Cl6PdRe (space group C2/m) / r2SCAN+rVV10 / conduction-band density-of-states effective mass: 5.0 m_e / conduction-band effective DOS at 300 K: 2.8e+20 per cm³ / spacing of the two lowest conduction bands in the spin channel of the CBM: 0.00 eV / hole eff. mass: 3.2 m_e / hole DOS mass mdh: 5.8 m_e / hole effective density of states (Nv) at 300 K: 3.5e+20 per cm³
AuCeSi (space group P-6m2) / r²SCAN / Au–Si nearest-neighbor distance: 2.49 Å / Ce–Au nearest-neighbor distance: 3.27 Å